Calculated properties

[RPBE//rev-vdW-DF2] the reaction CH3N(C)CHCH* → CH3N(C)CHC* + H* on Al/Co-terminated CoAl(110) (remark: the program warned about an electronic state): intrinsic activation energy of the surface step, from the adsorbed reactant = 0.27 eV
[r2SCAN molecular dynamics] uncovered Ru(0001) substrate, one impact of a neutral 25 eV Ar atom, incident perpendicular to a 0 K slab, targeted 0.1 Å from the uppermost Ru atom, undeflected path passing 0.10 Å from a top Ru atom and 1.48 Å from one 2.0 Å below the top, depths positive below and negative above the uppermost host atom (remark: one trajectory, not a mean): kinetic energy (KE) of the substrate atoms at a simulation time of 1.2 fs = 0.00 eV, kinetic energy (KE) of the substrate atoms at a simulation time of 7.1 fs = 0.00 eV, kinetic energy (KE) of the substrate atoms at a simulation time of 13 fs = 0.00 eV, kinetic energy (KE) of the substrate atoms at a simulation time of 19 fs = 0.00 eV, kinetic energy (KE) of the substrate atoms at a simulation time of 25.5 fs = 0.89 eV, kinetic energy (KE) of the substrate atoms at a simulation time of 28.4 fs = 4.69 eV
[HSE06 ΔSCF on r2SCAN geometries] beta-Si3N4, vacancy–carbon defect pair (Vac_N–C_N), charge +2, on the N site with 3 Si at 1.73 Å and the N site with 3 Si at 1.73 to 1.74 Å, atom: C with 3 Si at 1.68 to 1.78 Å, part of the defect (remark: such values missed their lab check): C 1s XPS chemical shift vs. C on the Si site (q = 0) = -6.70 eV
[r2SCAN + T-matrix and Boltzmann transport] diamond (C), boron on a lattice site, defects of charge -1 at 1 × 10²⁰ cm⁻³, no scattering by free electrons or holes (remark: this method missed its lab check on dopants that give free carriers): average inverse relaxation time for phonon-defect scattering at 4 THz (mass term only) = 0.00042 ns⁻¹, average inverse relaxation time for phonon-defect scattering at 6 THz (mass term only) = 0.0022 ns⁻¹, average inverse relaxation time for phonon-defect scattering at 8 THz (mass term only) = 0.0074 ns⁻¹, average inverse relaxation time for phonon-defect scattering at 12 THz (mass term only) = 0.044 ns⁻¹, average inverse relaxation time for phonon-defect scattering at 16 THz (mass term only) = 0.22 ns⁻¹, average inverse relaxation time for phonon-defect scattering at 24 THz (mass term only) = 0.98 ns⁻¹